With SCAN+rVV10, we obtain for Mn2Al [P-62m] a magnetic moment of 1.88 μB per atom.

As measured, unstrained ZnAl2O4 (Fd-3m) has a refractive index of 1.78 (single crystal, at 589 nm, 298 K). With G0W0+BSE, we obtain for zinc aluminate spinel [Fd-3m] (+1.2% biaxial strain in the (111) plane) a real part of the complex refractive index at 589 nm with excitonic effects of 1.789.

Calculations on Ir2Co8NiRh [C2] with PET-OMat-S (machine-learned potential) yield a bulk modulus K of 160 GPa.

Calculations on CaNi2Al [P4/mmm] with r2SCAN (remark: doubtful) yield a ⟨v_F⟩ of 4.050 10⁵ m/s.

Calculations on In5AlP3Sb3 [Amm2] with HSE06 (remark: doubtful: it includes the strain energy of another functional's geometry) yield a formation energy from the elements of 0.05 eV per atom.

With HSE06, we obtain for Pb2BiNbO6 [C2/m] a theoretical E_g (direct) of 2.862 eV.

Calculations on NbRh [P4/mmm] with WC yield a DOS within ~0.2 eV of E_F of 0.810 states/eV per atom and a ⟨v_F⟩ of 6.193 10⁵ m/s.

With PBEsol, we obtain for Pt3Rh2Al [Cmmm] (on the lattice of Pt3Cu2Al) a bulk modulus K of 324 GPa.

Calculations on KBaP [F-43m] with r2SCAN yield an electron effective mass m* of 0.28 mₑ.

Calculations on NbAgSi2 [P4/nmm] with r2SCAN yield a bulk modulus K of 153 GPa.

With AM05, we obtain for CaLaAgS2Se [Cmcm] a directional harmonic mean hole mass ⟨1/m_h*⟩⁻¹ of 0.905 mₑ.

Calculations on MnSnF6 [P-1] with PBEsol (remark: doubtful) yield a directional harmonic mean hole mass ⟨1/m_h*⟩⁻¹ of 2.663 mₑ.